Calculated properties

Calculations on the Cu(110) surface carrying 22.3 adsorbed hydrogen atoms per nm², with no termination before adsorption (0.72 nm^2 surface supercell) with r²SCAN+rVV10 yield a broken backbonds per supercell of 0.0.
Calculations on hydroxylated rutile SnO2(110), with 4.7 terminal OH and 4.7 bridging OH per nm², after replacing 7.0 OH per nm² by Cl (1.29 nm^2 surface supercell) with r²SCAN+rVV10 (remark: sensitive to the slab's thickness) yield a broken backbonds per supercell of 0.0.
Calculations on amorphous HfO2 with 6.7 × 10¹⁴ OH cm⁻² originally, after conversion of 3.3 × 10¹⁴ cm⁻² of them to Cl (1.20 nm^2 surface supercell) with r²SCAN+rVV10 (remark: a rebuilt layer, which a real surface needn't reach; one patch of a glass that a learned potential made) yield a broken backbonds per supercell of 1.
With r²SCAN+rVV10, we obtain for F-modified alpha-Al2O3(0001) carrying 15.3 bridging F per nm², after each of 2.9 O per nm² was replaced by 2 F (1.37 nm^2 surface supercell) (remark: a rebuilt layer, which a real surface needn't reach) a broken backbonds per supercell of 2.
With r²SCAN+rVV10, we obtain for the Al(110) surface carrying 13.3 adsorbed bromine atoms per nm², with no termination before adsorption (0.90 nm^2 surface supercell) (remark: a rebuilt layer, which a real surface needn't reach) a broken backbonds per supercell of 20.
With r²SCAN+rVV10, we obtain for hydroxylated monoclinic ZrO2(-111), with 4.5 bridging OH per nm², after replacing 3.0 OH per nm² by Cl (1.33 nm^2 surface supercell) a broken backbonds per supercell of 0.0.
With r²SCAN+rVV10, we obtain for β-Si3N4(0001) with 6.0 NH2 and 6.0 NH per nm², after adsorbing 4.0 HF per nm² (1.50 nm² cell) a broken backbonds per supercell of 0.0.
With r²SCAN+rVV10, we obtain for the hydroxylated (0001) surface of wurtzite ZnO with 5.6 nm⁻² bridging OH, after F-for-OH exchange of 3.7 nm⁻² (1.08 nm^2 surface supercell) (remark: the polar slab has an unscreened field) a broken backbonds per supercell of 0.0.